Th8PaNi18Ir27 in P6/mmm
functional: r²SCAN
modulus of rigidity (G): 94 GPa
modulus of elasticity: 250 GPa

CoSi in P21/c
functional: r²SCAN
ΔH$_{f}$: -0.45 eV per atom
experiment: CoSi (P213): formation enthalpy = -100 kJ/mol (298 K)

Sc$_{4}$BN$_{5}$ in No. 63
functional: r²SCAN
cell volume per atom: 10.9 Å3/atom

Zn$_{3}$Mn$_{2}$Sb$_{4}$ in No. 64
functional: r2SCAN+rVV10
net magnetic moment μ: 0.00 μB per atom